{"formula": "LiInThCl6", "sg": "P-31c", "xc": "DFT-HSE06", "calculated minimum vertical gap between the valence and conduction bands [eV]": 4.51, "calculated E_gap with SO coupling [eV]": 4.26, "calculated minimum vertical band gap in the presence of SOC [eV]": 4.43}
{"formula": "CaLaMnNbO6", "sg": "Pc", "xc": "r²SCAN+U", "CBM effective mass [m_0]": 4.60}
{"formula": "ZnNb2Se4", "sg": "C2/m", "xc": "DFT-HSE06", "calculated E_gap [eV]": 0.00}
{"formula": "K2PbO2", "sg": "P-1", "xc": "DFT-r2SCAN", "Bader volume averaged over K sites [Å³]": 21.3, "Bader volume averaged over Pb sites [Å³]": 33.9, "Bader volume averaged over O sites [Å³]": 18.0}
{"formula": "Sc4GaSbN", "sg": "Cmcm", "xc": "DFT-r2SCAN", "mean atomic volume [Å³ per atom]": 19.4}
{"formula": "Rb3AgF7", "sg": "P4/mbm", "xc": "DFT-r2SCAN", "electron effective mass mn* (density of states) [m_0]": 24, "effective density of states for electrons at T = 300 K [cm⁻³]": 3e+21, "energy offset of the next same-spin conduction band [eV]": 0.00, "hole effective mass [m_0]": 6.9, "hole density-of-states effective mass [m_0]": 23, "300 K effective density of valence-band states NV [cm⁻³]": 2.8e+21}
{"formula": "FrRb(O2)2", "sg": "C2/m", "xc": "DFT-HSE06", "magnitude of the largest O magnetic moment within atomic spheres [μ_B]": 0.32}
{"formula": "LaBSe3", "sg": "P21/c", "xc": "DFT-r2SCAN", "mean atomic volume [Å³ per atom]": 24.1}